According to DFT (r2SCAN), Bi5GaPd4 (C2/m, #12) has a ħω_p of 4.06 eV, a square root of the mean-square Fermi velocity of 6.16 ×10⁵ m/s, a resistivity–mean free path product (ρλ) of 19.9 ×10⁻¹⁶ Ω m², a minimum plasma frequency of 2.88 eV, a max. plasma freq. of 5.07 eV and a best-axis ρλ of 14.1 ×10⁻¹⁶ Ω m².